DFT results

- KPtO6I (space group P312, trigonal): r2SCAN+D3(BJ)-ATM heat of formation -0.84 eV/atom
- InGeS (space group P4/nmm, tetragonal): MACE-MPA-0 (machine-learned potential) heat of formation -0.07 eV/atom
- intermetallic TaPtCu4 (space group F-43m, cubic): r²SCAN heat of formation -0.20 eV/atom
- ZrTi2N3 (space group P-6m2): GGA-PBEsol heat of formation -1.79 eV/atom